First-principles data

Within r²SCAN, H trapped at a vacancy of C in TaC (space group Fm-3m) (H next to 6 Ta) (remark: not checked against measurements) is found to have an E_b of interstitial H to the vacancy (no ZPE, E_b > 0 for attraction) of 1.98 eV and an interstitial H–vacancy binding energy including zero-point energy (positive = attractive) of 2.17 eV. gaseous GaCl2(OH)⁺ (doublet, cation of: dichloro(hydroxo)gallium) was studied in ωB97X-D3(BJ), where its net atomic charge of gallium in the Hirshfeld scheme equals 0.76 e, its lowest Hirshfeld partial charge on any Cl atom equals 0.01 e, its highest q_Hirshfeld among the Cl atoms equals 0.09 e, its hydroxo ligand Hirshfeld charge q(OH) equals 0.14 e, its Hirshfeld spin population on the Ga atom equals 0.00 and its minimum stockholder (Hirshfeld) spin population at an individual Cl atom equals 0.00. Pᵢ in Al-Sc compound Al₃Sc (space group Pm-3m, No. 221) was studied in r²SCAN + defect scattering theory (remark: not checked against measurements; a host atom left its site as it relaxed), where its dilute-limit defect resistivity per at.% equals 16.5 μΩ cm per at.%. Rh(C2H4)2Cp adsorbed on Rh(111) precovered with 5.1 H per nm² (1.57 nm² cell) was studied in RPBE//rev-vdW-DF2 (remark: the same calculation in rev-vdW-DF2 missed its lab check on clean surfaces), where its formation energy (against Rh(C2H4)2Cp(g)) equals 0.39 eV and its ΔΔE_ads vs. clean surface (positive = weaker binding) equals 0.13 eV.